Simulation summary

Within DFT-r2SCAN, the (101̄) face of TiLa₂CaO₆ (P2₁/c) is found to have a surface energy of 1.1 J/m2. The (023) face of InRhMg₃ (Cmcm) was studied in DFT-r2SCAN, where its surface energy equals 1.1 J/m2.